DFT results

r2SCAN+rVV10 gives a gain peak (mostly the wag of CH2 bonded to C and Si) in the infrared difference spectrum (after less before, reacting groups only, field normal to the surface, 20 cm-1 line width) of the step O-H* + Si(nPr)(OMe)3 → O-Si(nPr)(OMe)2* + MeOH on amorphous SiO2 with 4.1 OH per nm² (1.5 nm² cell) (remark: not checked against measurements; one small patch, and a learned potential made the glass; the product may have lower forms) a ΔI_IR gained per cell (equal-height single line) of 28 km/mol.
r2SCAN+rVV10 gives H/V_C-graphene (one H atom, single vacancy, free-standing sheet) (remark: barely checked against measurements) a binding energy at the most stable site (relative to the free atom, positive if bound) of 4.23 eV, an energy relative to ½ H2 (at its deepest site) of -1.91 eV and an energy relative to an adatom on the pristine sheet (at its deepest site) of -3.38 eV.